| Crystal | Space group | Functional | Calculated energy band gap [eV] |
|---|---|---|---|
| Bi2 Br1 F6 Rb1 | P-3m1 | DD-r2SCANH with spin-orbit coupling | 5.38 |